Computed values

formula, space group, case, method, remark, result, experiment
rhombohedral TiZrN2, R-3m, "(11-20) surface plane, slab thickness = 7.8 Å", DFT (r2SCAN), -, workfunction 2.90 eV, -
Ru, -, "(0001) surface plane, slab thickness = 10.6 Å", DFT (r2SCAN), doubtful: it includes the strain energy of another functional's geometry, surface energy σ 2.80 J/m², -
orthorhombic W2Ta2CN3, Cmm2, "Nb(W) center, site fraction 1/8", DFT (r2SCAN), doubtful, density of states within about 0.4 eV of the Fermi energy 0.184 states/eV per atom, -
zinc-blende GaN, -, "(110) surface plane, slab thickness = 6.4 Å", DFT (PBE), -, ionization energy 5.67 eV, GaN (P63mc): ionisation energy 7.5 eV (p-type; sum of electron affinity and band gap)
trigonal Cd2AsCl, P3m1, -, DFT (PBE), -, cell volume per atom 31.2 Å³/atom, -
tetragonal Bi2MnCa, P4/nmm, "(100) surface plane, slab thickness = 9.1 Å", DFT (LDA), not the ground state; doubtful: it includes the strain energy of another functional's geometry, surface energy σ 0.63 J/m², -
Nb, -, "(110) surface plane, slab thickness = 18.7 Å", DFT (PBE), -, surface energy σ 2.06 J/m², "Nb (Im-3m): mean surface energy 2.1 J/m² (high temperature, printed temperature unit doubtful)"
trigonal In2PSb, P3m1, -, DFT (PBEsol), -, density of states within about 0.2 eV of the Fermi energy 0.057 states/eV per atom, -